Simulation summary

- CsPtBS3 (space group Cmcm): HSEsol E_form -0.65 eV/atom
- Li2BC (space group R3m): r2SCAN meta-GGA E_form -0.32 eV/atom
- TaNbSiTe4 (space group P21): r2SCAN+rVV10 E_form -0.51 eV/atom
- Cs3Ba2W2O8(AsO4) (space group P-1): r2SCAN0 E_form -2.44 eV/atom